DFT results

1. tetragonal Cd3Dy (space group I4/mmm), -2.4% uniaxial strain along [110]: DFT-r2SCAN D(E) averaged from about 0.4 eV below to about 0.4 eV above EF 1.251 states/eV per atom
2. FeCo6Ga3 (space group P21/m): DFT-HSE06 D(E) averaged from about 0.4 eV below to about 0.4 eV above EF 0.285 states/eV per atom, DOS spin polarization near EF -15.59 %, maximum spin magnetic moment on a single atom 3.260 μB
3. hexagonal LaInBi2 (space group P6/mmm), on the lattice of LaGaBi2: DFT-r2SCAN (remark: doubtful) D(E) averaged from about 0.4 eV below to about 0.4 eV above EF 0.235 states/eV per atom
4. trigonal Ca3FeNb2O9 (space group P-3m1), at 6 GPa: DFT-r2SCAN D(E) averaged from about 0.4 eV below to about 0.4 eV above EF 0.138 states/eV per atom, DOS spin polarization near EF -91.92 %, maximum spin magnetic moment on a single atom 3.764 μB